First-principles data

| crystal | case | functional | remark | total ionisation cross section σ_ion for 50 eV electrons [Å²] | total ionisation cross section σ_ion for 70 eV electrons [Å²] | total ionisation cross section σ_ion for 100 eV electrons [Å²] | total ionisation cross section σ_ion for 200 eV electrons [Å²] | total ionisation cross section σ_ion for 500 eV electrons [Å²] | total ionisation cross section σ_ion for 1000 eV electrons [Å²] |
|---|---|---|---|---|---|---|---|---|---|
| gaseous TaCl3(OMe) | name: trichloro(methoxo)tantalum | binary-encounter-Bethe (BEB) theory on G0W0 levels//ωB97X-D3(BJ) | not checked against measurements | 18.8 | 19.7 | 19.1 | 15.0 | 8.72 | 5.26 |
| gaseous W(C6H6)(CO)2 | name: (benzene)dicarbonyltungsten | binary-encounter-Bethe (BEB) theory on G0W0 levels//ωB97X-D3(BJ) | not checked against measurements | 26.6 | 27.9 | 27.1 | 21.6 | 12.7 | 7.72 |
| gaseous V(OiPr)3 | name: triisopropoxovanadium | binary-encounter-Bethe (BEB) theory on G0W0 levels//ωB97X-D3(BJ) | not checked against measurements | 33.5 | 35.9 | 35.4 | 28.7 | 17.1 | 10.5 |
| gaseous Hf(EtCp)(NMe2) | name: (dimethylamido)(ethylcyclopentadienyl)hafnium | binary-encounter-Bethe (BEB) theory on G0W0 levels//ωB97X-D3(BJ) | not checked against measurements; spin-contaminated | 32.6 | 33.5 | 32.0 | 24.8 | 14.3 | 8.61 |